Simulation summary

Compound  Space group  Method  Result
La4Ni3Ru  Pmm2  r²SCAN  bare conduction-electron plasma energy E_p 3.46 eV; minimum principal-axis bare plasma energy ħω_p,min 2.30 eV; energy of the lowest plasmon mode 10.27 eV; localised surface plasmon Q factor (−ε_1/ε_2) for 633 nm light 0.11; opaque-surface solar absorptance α_sol 38 %; visible light transmittance of a 10 nm film 18 %
LaNi2Ge2  P4/nmm  r²SCAN  bare conduction-electron plasma energy E_p 4.35 eV; minimum principal-axis bare plasma energy ħω_p,min 3.25 eV; energy of the lowest plasmon mode 15.28 eV; opaque-surface solar absorptance α_sol 44 %; visible light transmittance of a 10 nm film 35 %; energy width ΔE of the hyperbolic window 0.00 eV
Ba2PdPtAu6  C2/m  r²SCAN  bare conduction-electron plasma energy E_p 3.66 eV; minimum principal-axis bare plasma energy ħω_p,min 3.15 eV; opaque-surface solar absorptance α_sol 50 %; visible light transmittance of a 10 nm film 25 %; energy width ΔE of the hyperbolic window 0.00 eV; interband ε_2 averaged over 800–2500 nm 16
YCu3Pd4O12  Im-3  r2SCAN+U  bare conduction-electron plasma energy E_p 2.13 eV; energy of the lowest plasmon mode 0.65 eV; above-plasmon transparency window width 0.00 eV; opaque-surface solar absorptance α_sol 63 %; visible light transmittance of a 10 nm film 34 %; interband ε_2 averaged over 800–2500 nm 3.9
ZrNiSi2  Cmcm  r²SCAN  bare conduction-electron plasma energy E_p 3.27 eV; minimum principal-axis bare plasma energy ħω_p,min 2.28 eV; energy of the lowest plasmon mode 18.84 eV; opaque-surface solar absorptance α_sol 43 %; visible light transmittance of a 10 nm film 21 %; energy width ΔE of the hyperbolic window 0.00 eV
Y2CuGa  P4/mmm  r²SCAN  bare conduction-electron plasma energy E_p 3.99 eV; minimum principal-axis bare plasma energy ħω_p,min 3.88 eV; energy of the lowest plasmon mode 13.18 eV; localised surface plasmon Q factor (−ε_1/ε_2) for 633 nm light 0.13; opaque-surface solar absorptance α_sol 45 %; visible light transmittance of a 10 nm film 28 %
La2Cu3Ga5  P-4m2  r²SCAN  bare conduction-electron plasma energy E_p 4.77 eV; energy of the lowest plasmon mode 13.54 eV; opaque-surface solar absorptance α_sol 41 %; visible light transmittance of a 10 nm film 25 %; energy width ΔE of the hyperbolic window 0.00 eV; interband ε_2 averaged over 800–2500 nm 26
LaNiIr  Imma  r²SCAN  bare conduction-electron plasma energy E_p 3.48 eV; minimum principal-axis bare plasma energy ħω_p,min 3.05 eV; energy of the lowest plasmon mode 12.82 eV; localised surface plasmon Q factor (−ε_1/ε_2) for 633 nm light 0.27; opaque-surface solar absorptance α_sol 40 %; visible light transmittance of a 10 nm film 24 %